{"compound": "transition structure for formation of NbH2Cl3 and SiH3Cl via gas-phase ligand exchange of NbHCl4 with SiH4", "system": "singlet pathway", "method": "ωB97X-D3(BJ)", "r(Nb–Cl) for the bond being broken [Å]": 2.52, "MBO(Nb–Cl) for the breaking bond": 0.60, "r(Si–H) for the bond being broken [Å]": 1.76, "MBO(Si–H) for the breaking bond": 0.33, "interatomic distance R(Nb-H) of the incipient bond [Å]": 1.79, "MBO(Nb···H) for the bond being formed": 0.58}